formula; symmetry; case; theory; result
HgAg₂SiO₄; I4̄; (101) surface; r2SCAN; surface formation energy 0.54 J m-2
Al₃GaMn; Imma; -; r2SCAN; net spin moment 0.00 Bohr magnetons per atom
PdP₄F₁₂; I4̄3m; (210) surface; r²SCAN+rVV10; surface formation energy 0.11 J m-2
ordered InTe₀.₅Se₂.₅; R3m; -; r²SCAN+rVV10; computed smallest direct band-gap energy Eg,dir 0.62 eV